Computed values

[r2SCAN meta-GGA] Ag11F72NaV12 [C2/m, monoclinic]: enthalpy of formation = -2.6 eV per atom
[r2SCAN meta-GGA] HfN4Y4 [I4/m, tetragonal]: ρ_calc = 6.93 g/cm3, energy relative to the most stable decomposition products = 82 meV/atom, cohesive energy (E_coh) = 6.35 eV per atom, DOS at the Fermi level = 0.41 per eV per atom
[RPBE] MoSi2-type AlAu2 (110) surface, slab: large: adsorption energy of atomic oxygen at the GGA-RPBE level = 0.55 eV
[r2SCAN meta-GGA] Co15Ho2Mn2 [R-3m, rhombohedral]: compression modulus = 158 GPa
[HSE06 hybrid DFT] As3FO12Sn5 [P63/m, hexagonal]: calculated Eg = 3.6 eV
[HSE06 hybrid DFT] CaCuN [P42/mmc]: calculated smallest valence-to-conduction band separation at the same k-point = 1.43 eV
[r2SCAN meta-GGA] AgCo8Ni23 [P4/mmm, tetragonal]: ρ_calc = 9.21 g/cm3, energy relative to the most stable decomposition products = 69 meV/atom, cohesive energy (E_coh) = 4.56 eV per atom, DOS at the Fermi level = 1.02 per eV per atom
[the RPA on formation and cohesion (on r²SCAN's orbitals)] BiInSn3 [P21/m, monoclinic]: cohesive energy E_coh from ACFDT-RPA = 2.89 eV per atom
[r2SCAN meta-GGA] Y3Ni6Ge2 [Im-3m]: elastic shear modulus = 68 GPa, elastic modulus = 173 GPa
[r2SCAN meta-GGA] CuMg4Y [Cmmm, orthorhombic]: net magnetic moment μ = 0.0 Bohr magnetons per atom
[r2SCAN meta-GGA] GdInNi [P-62m, hexagonal]: compression modulus = 90 GPa
[r2SCAN meta-GGA] Sc6Se5Si [C2/m, monoclinic]: enthalpy of formation = -1.7 eV per atom